Task: estimate the hybrid DFT (HSE06) result for Cs3Ag2PbF9 (space group P-3m1).
Answer: calculated E_gap 0.00 eV